Calculated properties

At the HSE06 on r2SCAN geometries level, an O atom (bonded to 2 Ga and 1 Zn; to 2 Ga and 2 Zn without the defect; 2.88 Å from the defect) at an O vacancy holding one H (charge -1; as H on metal; the missing O was bonded to 2 Ga and 1 Zn; nearest metals Ga at 1.4 Å, Zn at 1.8 Å, Ga at 2.2 Å, Ga at 3.1 Å and Ga at 3.2 Å) in gallium zinc oxide (amorphous, 2 Ga per 1 Zn) (remark: such values missed their lab check; a learned potential made the glass; metals trap two of the electrons) shows a ¹⁷O NMR quadrupolar coupling parameter C_Q of -5.25 MHz. According to DFT-r2SCAN, an O atom (bonded to 2 In and 2 Zn; 3.18 Å from the defect) at interstitial H (charge -1; as H on metal; nearest metals In at 1.9 Å, In at 2.0 Å, In at 2.9 Å, In at 3.1 Å and In at 3.3 Å) in amorphous In-Zn oxide (In:Zn = 5:1) (remark: such values missed their lab check; a learned potential made the glass; usually not the lowest form at this charge; includes a lasting rearrangement of the glass) has a ¹⁷O NMR quadrupolar coupling parameter C_Q of 3.68 MHz and a quadrupolar asymmetry parameter η_Q of 0.47. At the HSE06 on r2SCAN geometries level, an O atom (bonded to 3 In and 1 Zn; 3.04 Å from the defect) at interstitial H (charge -1; as H on metal; nearest metals In at 1.8 Å, Ga at 2.5 Å, Zn at 2.7 Å, In at 3.0 Å and Ga at 3.1 Å) in In-Ga-Zn oxide (amorphous, 3:2:1 metal atomic ratio) (remark: such values missed their lab check; a learned potential made the glass; usually not the lowest form at this charge) shows a ¹⁷O NMR quadrupolar coupling parameter C_Q of 3.83 MHz. At the LAK on r2SCAN geometries level, an O atom (bonded to 1 In and 2 Ga; 3.66 Å from the defect) at interstitial H (charge -1; as H on metal; nearest metals Ga at 1.6 Å, Ga at 1.8 Å, Zn at 2.8 Å, Ga at 3.1 Å and In at 3.2 Å) in In-Ga-Zn oxide (amorphous, 1:4:1 metal atomic ratio) (remark: such values missed their lab check; a learned potential made the glass; usually not the lowest form at this charge) shows a ¹⁷O NMR quadrupolar coupling parameter C_Q of 5.13 MHz. At the LAK on r2SCAN geometries level, an O atom (bonded to 2 In and 1 Ga; 2.65 Å from the defect) at an O vacancy holding one H (charge -1; as H on metal; the missing O was bonded to 1 In and 3 Ga; nearest metals Ga at 1.4 Å, Ga at 2.0 Å, Ga at 2.3 Å, In at 3.1 Å and Ga at 3.3 Å) in amorphous In-Ga oxide (In:Ga = 1:2) (remark: such values missed their lab check; a learned potential made the glass; metals trap two of the electrons, and in HSE06 such forms are almost never as stable as charge +1) shows a ¹⁷O NMR quadrupolar coupling parameter C_Q of -3.79 MHz. According to HSE06 on r2SCAN geometries, an O atom (bonded to 1 In, 1 Ga and 2 Zn at 1.83 to 2.33 Å) in In-Ga-Zn oxide (amorphous, 1:3:6 metal atomic ratio) (non-defective cell, melt-quench realization 5) (remark: such values missed their lab check; a learned potential made the glass) has a ¹⁷O NMR quadrupolar coupling parameter C_Q of 3.40 MHz. According to DFT-r2SCAN, an O atom (bonded to 4 In at 2.13 to 2.32 Å) in In-Ga-Zn oxide (amorphous, 4:1:1 metal atomic ratio) (non-defective cell, melt-quench realization 7) (remark: such values missed their lab check; a learned potential made the glass) has a ¹⁷O NMR quadrupolar coupling parameter C_Q of 2.28 MHz and a quadrupolar asymmetry parameter η_Q of 0.70. At the HSE06 on r2SCAN geometries level, an O atom (bonded to 3 Ga; 3.73 Å from the defect) at interstitial H (charge -1; as a hydroxyl; nearest metals Ga at 2.2 Å, Zn at 2.4 Å, Zn at 2.5 Å, Ga at 2.5 Å and Zn at 2.6 Å) in amorphous In-Ga-Zn oxide (In:Ga:Zn = 1:2:1) (remark: such values missed their lab check; a learned potential made the glass; metals trap two of the electrons, and in HSE06 such forms are almost never as stable as charge +1; includes a lasting rearrangement of the glass) shows a ¹⁷O NMR quadrupolar coupling parameter C_Q of 5.77 MHz. According to DFT-r2SCAN, an O atom (bonded to 4 Zn; 2.96 Å from the defect) at interstitial H (charge -1; as H on metal; nearest metals Zn at 1.6 Å, Zn at 1.8 Å, Ga at 3.2 Å, Ga at 3.4 Å and Zn at 3.5 Å) in gallium zinc oxide (amorphous, 1 Ga per 2 Zn) (remark: such values missed their lab check; a learned potential made the glass; usually not the lowest form at this charge; includes a lasting rearrangement of the glass) has a ¹⁷O NMR quadrupolar coupling parameter C_Q of -1.72 MHz and a quadrupolar asymmetry parameter η_Q of 0.49. At the DFT-r2SCAN level, an O atom (bonded to 2 Ga and 1 Zn; 3.12 Å from the defect) at an O vacancy (charge 0; the missing O was bonded to 1 Ga and 2 Zn; nearest metals Ga at 1.5 Å, Zn at 1.6 Å, Zn at 2.5 Å, Ga at 3.2 Å and Ga at 3.5 Å) in gallium zinc oxide (amorphous, 5 Ga per 1 Zn) (remark: such values missed their lab check; a learned potential made the glass) shows a ¹⁷O NMR quadrupolar coupling parameter C_Q of 4.36 MHz and a quadrupolar asymmetry parameter η_Q of 0.32. At the HSE06 on r2SCAN geometries level, an O atom (bonded to 4 In at 2.06 to 2.39 Å) in In2O3 (amorphous) (non-defective cell, melt-quench realization 6) (remark: such values missed their lab check; a learned potential made the glass) shows a ¹⁷O NMR quadrupolar coupling parameter C_Q of -1.81 MHz. According to HSE06 on r2SCAN geometries, an O atom (bonded to 1 In, 1 Ga and 2 Zn; 2.80 Å from the defect) at an O vacancy (charge +2; the missing O was bonded to 2 Ga and 1 Zn; nearest metals Ga at 1.4 Å, Zn at 2.2 Å, Ga at 2.5 Å, Zn at 2.7 Å and Zn at 2.8 Å) in In-Ga-Zn oxide (amorphous, 2:1:3 metal atomic ratio) (remark: such values missed their lab check; a learned potential made the glass; includes a lasting rearrangement of the glass) has a ¹⁷O NMR quadrupolar coupling parameter C_Q of -3.39 MHz. According to DFT-r2SCAN, an O atom (bonded to 1 In and 2 Ga; 2.37 Å from the defect) at an O vacancy holding one H (charge +1; as H on metal; the missing O was bonded to 3 Ga; nearest metals Ga at 1.5 Å, Ga at 1.9 Å, Ga at 3.4 Å, Ga at 3.6 Å and Ga at 3.6 Å) in indium gallium oxide (amorphous, 1 In per 5 Ga) (remark: such values missed their lab check; a learned potential made the glass; includes a lasting rearrangement of the glass) has a ¹⁷O NMR quadrupolar coupling parameter C_Q of 4.26 MHz and a quadrupolar asymmetry parameter η_Q of 0.70. According to DFT-r2SCAN, an O atom (bonded to 3 In and 1 Zn; 2.56 Å from the defect) at interstitial H (charge +1; as a hydroxyl; nearest metals Zn at 2.4 Å, In at 2.5 Å, Zn at 2.7 Å, In at 2.8 Å and Ga at 2.8 Å) in In-Ga-Zn oxide (amorphous, 3:1:2 metal atomic ratio) (remark: such values missed their lab check; a learned potential made the glass) has a ¹⁷O NMR quadrupolar coupling parameter C_Q of -2.07 MHz and a quadrupolar asymmetry parameter η_Q of 0.35. At the HSE06 on r2SCAN geometries level, an O atom (bonded to 2 In and 1 Ga; to 3 In and 1 Ga without the defect; 2.47 Å from the defect) at interstitial H (charge +1; as a hydroxyl; nearest metals In at 2.5 Å, In at 2.6 Å, In at 2.8 Å, Ga at 2.9 Å and In at 3.0 Å) in indium gallium oxide (amorphous, 2 In per 1 Ga) (remark: such values missed their lab check; a learned potential made the glass; includes a lasting rearrangement of the glass) shows a ¹⁷O NMR quadrupolar coupling parameter C_Q of -3.15 MHz. According to HSE06 on r2SCAN geometries, an O atom (bonded to 2 In and 2 Ga; to 1 In and 2 Ga without the defect; 3.15 Å from the defect) at an O vacancy holding two H (charge 0; as two H on metals; the missing O was bonded to 2 In and 1 Ga; nearest metals Ga at 1.7 Å, In at 2.2 Å, In at 2.2 Å, In at 3.6 Å and Ga at 3.7 Å) in indium gallium oxide (amorphous, 1 In per 1 Ga) (remark: such values missed their lab check; a learned potential made the glass) has a ¹⁷O NMR quadrupolar coupling parameter C_Q of 3.75 MHz. At the HSE06 on r2SCAN geometries level, an O atom (bonded to 2 In and 2 Zn; 3.99 Å from the defect) at an O vacancy with one H 2.6 Å away (charge -1; as H on metal; the missing O was bonded to 1 In, 1 Ga and 1 Zn; the metals nearest to the vacant site are In at 1.5 Å, Ga at 1.6 Å, Ga at 2.6 Å, Ga at 3.5 Å and Ga at 3.6 Å) in InGaZnO4 (amorphous) (remark: such values missed their lab check; a learned potential made the glass; the structure isn't a minimum in HSE06; metals trap two of the electrons, and in HSE06 such forms are almost never as stable as charge +1) shows a ¹⁷O NMR quadrupolar coupling parameter C_Q of 2.21 MHz. According to HSE06 on r2SCAN geometries, an O atom (bonded to 4 Zn; 3.36 Å from the defect) at an O vacancy (charge +2; the missing O was bonded to 2 In and 2 Zn; nearest metals Zn at 2.0 Å, In at 2.4 Å, Zn at 2.6 Å, In at 2.9 Å and Zn at 3.3 Å) in amorphous In-Zn oxide (In:Zn = 1:5) (remark: such values missed their lab check; a learned potential made the glass) has a ¹⁷O NMR quadrupolar coupling parameter C_Q of 1.92 MHz. At the LAK on r2SCAN geometries level, an O atom (bonded to 3 In; 2.70 Å from the defect) at an O vacancy (charge +2; the missing O was bonded to 3 In; nearest metals In at 2.4 Å, In at 2.5 Å, Zn at 2.8 Å, In at 3.2 Å and In at 3.4 Å) in amorphous In-Zn oxide (In:Zn = 2:1) (remark: such values missed their lab check; a learned potential made the glass) shows a ¹⁷O NMR quadrupolar coupling parameter C_Q of 5.04 MHz. According to HSE06 on r2SCAN geometries, an O atom (bonded to 2 In and 2 Zn at 1.93 to 2.27 Å) in amorphous In-Ga-Zn oxide (In:Ga:Zn = 5:1:6) (defect-free, quenched sample 7) (remark: such values missed their lab check; a learned potential made the glass) has a ¹⁷O NMR quadrupolar coupling parameter C_Q of 2.13 MHz. At the LAK on r2SCAN geometries level, an O atom (bonded to 2 Ga and 1 Zn; 2.45 Å from the defect) at an O vacancy holding one H (charge +1; as H on metal; the missing O was bonded to 2 Ga and 1 Zn; nearest metals Ga at 1.8 Å, Ga at 1.9 Å, Zn at 2.6 Å, Zn at 2.9 Å and Ga at 3.3 Å) in gallium zinc oxide (amorphous, 1 Ga per 1 Zn) (remark: such values missed their lab check; a learned potential made the glass) shows a ¹⁷O NMR quadrupolar coupling parameter C_Q of 4.80 MHz. According to DFT-r2SCAN, an O atom (bonded to 3 In and 1 Ga; 3.34 Å from the defect) at interstitial H (charge -1; as a hydroxyl; nearest metals In at 2.5 Å, In at 2.6 Å, In at 2.8 Å, In at 3.0 Å and In at 3.3 Å) in indium gallium oxide (amorphous, 3 In per 1 Ga) (remark: such values missed their lab check; a learned potential made the glass; it may ionize in a larger cell; metals trap two of the electrons, and in HSE06 such forms are almost never as stable as charge +1) has a ¹⁷O NMR quadrupolar coupling parameter C_Q of -3.05 MHz and a quadrupolar asymmetry parameter η_Q of 0.23. At the DFT-r2SCAN level, an O atom (bonded to 1 In and 3 Zn; 3.60 Å from the defect) at an O vacancy with one H 3.5 Å away (charge -1; as H on metal; the missing O was bonded to 1 In and 3 Zn; the metals nearest to the vacant site are Zn at 1.5 Å, Zn at 2.0 Å, Zn at 2.1 Å, In at 2.1 Å and In at 3.5 Å) in indium zinc oxide (amorphous, 1 In per 3 Zn) (remark: such values missed their lab check; a learned potential made the glass; it may ionize in a larger cell; metals trap two of the electrons, and in HSE06 such forms are almost never as stable as charge +1) shows a ¹⁷O NMR quadrupolar coupling parameter C_Q of 2.23 MHz and a quadrupolar asymmetry parameter η_Q of 0.34. According to DFT-r2SCAN, an O atom (bonded to 2 In, 1 Ga and 1 Zn at 1.87 to 2.55 Å) in In-Ga-Zn oxide (amorphous, 10:1:1 metal atomic ratio) (non-defective cell, melt-quench realization 7) (remark: such values missed their lab check; a learned potential made the glass) has a ¹⁷O NMR quadrupolar coupling parameter C_Q of -1.62 MHz and a quadrupolar asymmetry parameter η_Q of 0.33. At the HSE06 on r2SCAN geometries level, an O atom (bonded to 1 In and 2 Ga; 3.12 Å from the defect) at an O vacancy with one H 3.7 Å away (charge -1; as H on metal; the missing O was bonded to 2 Ga and 1 Zn; the metals nearest to the vacant site are Zn at 1.4 Å, In at 1.9 Å, Zn at 2.3 Å, Ga at 3.0 Å and Zn at 3.3 Å) in In-Ga-Zn oxide (amorphous, 1:1:2 metal atomic ratio) (remark: such values missed their lab check; a learned potential made the glass; metals trap two of the electrons, and in HSE06 such forms are almost never as stable as charge +1) shows a ¹⁷O NMR quadrupolar coupling parameter C_Q of 5.21 MHz. According to DFT-r2SCAN, an O atom (bonded to 2 In and 1 Ga at 1.87 to 2.14 Å) in In-Ga-Zn oxide (amorphous, 5:1:3 metal atomic ratio) (non-defective cell, melt-quench realization 6) (remark: such values missed their lab check; a learned potential made the glass) has a ¹⁷O NMR quadrupolar coupling parameter C_Q of 2.92 MHz and a quadrupolar asymmetry parameter η_Q of 0.47. At the LAK on r2SCAN geometries level, an O atom (bonded to 2 In, 1 Ga and 1 Zn; 3.40 Å from the defect) at interstitial H (charge +1; as a hydroxyl; nearest metals Zn at 2.4 Å, In at 2.5 Å, Zn at 2.5 Å, In at 2.6 Å and Zn at 2.7 Å) in amorphous In-Ga-Zn oxide (In:Ga:Zn = 1:1:4) (remark: such values missed their lab check; a learned potential made the glass; includes a lasting rearrangement of the glass; the sign means little, as η is near 1) shows a ¹⁷O NMR quadrupolar coupling parameter C_Q of -1.38 MHz. At the LAK on r2SCAN geometries level, an O atom (bonded to 2 In, 1 Ga and 1 Zn; 2.64 Å from the defect) at interstitial H (charge -1; as H on metal; nearest metals Ga at 1.6 Å, Ga at 2.3 Å, Ga at 2.5 Å, Ga at 2.7 Å and Ga at 3.0 Å) in In-Ga-Zn oxide (amorphous, 2:3:1 metal atomic ratio) (remark: such values missed their lab check; a learned potential made the glass; usually not the lowest form at this charge) shows a ¹⁷O NMR quadrupolar coupling parameter C_Q of 3.26 MHz. At the HSE06 on r2SCAN geometries level, an O atom (bonded to 3 Ga at 1.84 to 1.89 Å) (the 3rd highest in coupling of 4 such) in Ga2O3 (amorphous) (non-defective cell, melt-quench realization 5) (remark: such values missed their lab check; a learned potential made the glass) shows a ¹⁷O NMR quadrupolar coupling parameter C_Q of 6.05 MHz. According to DFT-r2SCAN, an O atom (bonded to 1 In, 1 Ga and 2 Zn at 1.87 to 2.12 Å) in In-Ga-Zn oxide (amorphous, 3:1:1 metal atomic ratio) (non-defective cell, melt-quench realization 5) (remark: such values missed their lab check; a learned potential made the glass) has a ¹⁷O NMR quadrupolar coupling parameter C_Q of -2.07 MHz and a quadrupolar asymmetry parameter η_Q of 0.28. According to LAK on r2SCAN geometries, an O atom (bonded to 1 Ga and 2 Zn; 3.01 Å from the defect) at interstitial H (charge -1; as a hydroxyl; nearest metals Zn at 2.5 Å, Zn at 2.5 Å, Zn at 3.3 Å, Zn at 3.4 Å and Zn at 3.6 Å) in gallium zinc oxide (amorphous, 1 Ga per 5 Zn) (remark: such values missed their lab check; a learned potential made the glass; it may ionize in a larger cell; metals trap two of the electrons, and in HSE06 such forms are almost never as stable as charge +1) has a ¹⁷O NMR quadrupolar coupling parameter C_Q of 4.58 MHz. According to DFT-r2SCAN, an O atom (bonded to 1 In and 3 Zn at 1.94 to 2.18 Å) in amorphous In-Zn oxide (In:Zn = 1:2) (defect-free, quenched sample 6) (remark: such values missed their lab check; a learned potential made the glass) has a ¹⁷O NMR quadrupolar coupling parameter C_Q of 2.70 MHz and a quadrupolar asymmetry parameter η_Q of 0.76.